Computed values

- YCoC in P42/mmc: r²SCAN shear modulus 68.3 GPa, Young's modulus 175 GPa, Poisson ratio 0.28, density 5.79 g/cm³, hydrostatic bulk modulus 134 GPa, universal anisotropy index 1.3
- N6PuSr3Th2 in C2/m: r²SCAN hole mass (at 4° from a) 0.45 m_e, hole mass (along b) 1.2 m_e, hole mass (at 4° from the normal to the ab plane) 2.4 m_e
- I6NaU in C2: r2SCAN+U mean Bader charge (Na) 0.87 e, mean Bader charge (U) 2.02 e, mean Bader charge (I) -0.48 e
- cubic rubidium sulfide: r2SCAN+rVV10 gap slope with pressure 107 meV/GPa, calculated gap slope with log volume -2.00 eV, calculated least direct gap slope with log volume -3.33 eV, hydrostatic bulk modulus 18.7 GPa